Calculated properties

Within HSE06 (partly with r2SCAN force constants) + T-matrix and Boltzmann transport, a B interstitial defect in 3C-SiC (defect charge +3, concentration 1e20 cm⁻³, carrier-phonon scattering not included) (remark: the same calculation in r2SCAN missed its lab check on dopants that give free carriers; the defect's scattering is probably a little low; may not be converged in the phonon mesh) is found to have a reduction of the lattice thermal conductivity at 300 K of 33 % and an added thermal resistivity at 300 K of 0.91 m K/kW.